Calculated properties

Compound & Space group & Case & Functional & Remark & Result \\
\hline
monoclinic ZnPbS₂ (010) surface & Cm, no. 8 & 5.7 Å film & DFT-PBEsol & doubtful: the cells may differ in a second way, such as a distortion that only some of them made, so their differences needn't come from the stated change & electron affinity 4.38 eV \\
rhombohedral Zr₄HfN₅ & R3̄m, no. 166 & - & MACE-MPA-0 (machine-learned potential) & - & bulk modulus 255 GPa \\
orthorhombic AlNaK₂P₂ & Ibam, no. 72 & - & HSE06@PBE & - & calculated E_gap 2.22 eV \\
cubic BiLiMg (110) surface & F4̄3m, no. 216 & 6.9 Å film & BLYP & doubtful: it includes the strain energy of another functional's geometry & surface energy γ 0.26 J/m^2 \\